First-principles data

GeSe, free-standing 2D crystal, +1.6% uniaxial strain in its plane, at right angles to a shortest lattice vector | HSE06@PBE (remark: doubtful) | EA: 3.61 eV
ZnWO<sub>4</sub>, free-standing 2D crystal, +2% biaxial strain in its plane | DFT (PBEsol) | EA: 4.24 eV